Simulation summary

Compound & Space group & System & Method & Remark & Result \\
\hline
trigonal Sn2GeSe3 & P-3m1 & - & PET-OMat-S (machine-learned potential) & - & volume 26 Å³ per atom \\
orthorhombic Al4Ni2CoRu & Pmmm & - & PET-OMat-S (machine-learned potential) & without LO-TO splitting & top optical phonon 422 cm⁻¹ \\
Na2MgCd & P63/mmc & - & DFT-PBE & - & density of states within about 0.2 eV of the Fermi level 0.506 states/eV per atom; shear modulus (Hill average) 8.46 GPa; Young's modulus (Hill average) 22.22 GPa; elastic constant C11 38.42 GPa; elastic constant C12 18.97 GPa; elastic constant C13 10.38 GPa \\
InAl4BN6 & P3m1 & - & DFT-PBEsol & - & hole mass (harmonic mean over directions) 0.896 m_e \\
trigonal BiAsPI & P3m1 & at 1 GPa & PBE+D3 & - & density of states within about 0.4 eV of the Fermi level 0.383 states/eV per atom \\
rhombohedral Hg5Se2Te3 & R3m & - & DFT-PBEsol & - & volume 33 Å³ per atom \\
CdI2-type zirconium(IV) selenide & - & on the lattice of SnSe2 & vdW-DF-cx & - & bulk modulus 32 GPa \\
HfTe2 & P-3m1 & - & PBE+D3(BJ) & - & lowest optical phonon at the zone centre (negative if imaginary) 104.1 cm⁻¹ \\